First-principles data

transition-state theory on rev-vdW-DF2//r²SCAN+rVV10 run on amorphous SiO2 with 4.1 OH per nm², reaction O-H* + Ru(chd)(CO)3 → O-Ru(CO)3(chd·H)* (Ru(chd)(CO)3 = tricarbonyl(1,3-cyclohexadiene)ruthenium) at a full inhibitor layer of (dimethylamino)trimethylsilane (bound by SiMe3(NMe2) + H* → SiC3H9* + C2H7N; 2.8 per nm²), less one molecule per cell,, 1.45 nm² cell, gas at 10 Pa (remark: not checked against measurements; one patch of a glass that a learned potential made; the slab has a lower form; with estimated vibrations) finished: log10(k/s⁻¹) from the adsorbed state at 250 °C = -5.7